DFT results

Task: estimate the DFT (r2SCAN) result for Ti2Pd9Ge (P4/mmm).
Answer: per-atom electron population of the occupied Ti(3d) states 2.6, barycentre of the filled part of the Ti 3d band referenced to the Fermi energy -2.82 eV, per-atom electron population of the occupied Pd(4d) states 9.3, barycentre of the filled part of the Pd 4d band referenced to the Fermi energy -3.34 eV, per-atom electron population of the occupied Ge(4s) states 1.5 and barycentre of the filled part of the Ge 4s band referenced to the Fermi energy -8.82 eV